tetragonal AsGaRu$_4$Ti$_2$ in P4/mmm | r2SCAN | magnetization M: 0.00 μB/atom